1. Ge3S4Se2, 2D slab, in the Sn3S4Se2 lattice: DFT-r2SCAN conduction band minimum below the vacuum level 6.00 eV
2. Ba2CoB2O6 (space group R-3m): mBEEF spin polarization near E_F -100 %, highest spin magnetic moment among all atomic sites 2.665 μB
3. Y6As5S (space group C2/m): SevenNet-0 (machine-learned potential) mean atomic volume 24.3 Å³/atom
4. Fe8Al3 (space group R-3m), spin polarisation off: DFT-PBEsol DOS within ~0.4 eV of E_F 2.061 states/eV per atom, total energy with respect to the ferromagnetically initialised solution 310.5 meV per Fe atom
5. La2NSF (space group C2/m): DFT-PBEsol (remark: doubtful) hole effective mass (harmonic mean over directions) 1.717 m0
6. Mg2Cd2S3Se (space group Cmm2): MACE-MPA-0 (machine-learned potential) G_Hill 15.37 GPa, E_VRH 41.80 GPa, Hill-averaged Poisson ratio 0.360, aggregate compressional wave velocity V_P 4.399 km/s, speed of sound (shear waves, polycrystal) 2.058 km/s, Debye characteristic temperature from elastic data 233.9 K
7. Fe3Ir2Ni5 (space group P3m1), +3% uniaxial strain along [0001]: DFT-r2SCAN magnetic moment per atom 1.28 μB/atom
8. FeCo2Ga3 (space group P4/mmm), (001) in-plane biaxial strain of +2%: DFT-PBEsol DOS within ~0.2 eV of E_F 0.690 states/eV per atom, spin polarization near E_F -25.10 %, highest spin magnetic moment among all atomic sites 0.217 μB, ⟨σ_∥⟩ (tension positive) 5.688 GPa